Calculated properties

triclinic C12H10Cl2N2Zn [P-1, no. 2] | r2SCAN+rVV10 | density of states effective mass for electrons: 3.9 m0 | conduction-band effective DOS at 300 K: 2e+20 cm⁻³ | splitting between the lowest and second-lowest conduction bands: 0.11 eV | effective mass of holes: 2.9 m0 | hole DOS effective mass: 4.8 m0 | effective valence band density of states (300 K): 2.6e+20 cm⁻³
trigonal Bi4In2S9 [P-3c1, no. 165] | r2SCAN+rVV10 | hole effective mass in the ab plane: 1.0 m0 | hole effective mass along c: 0.48 m0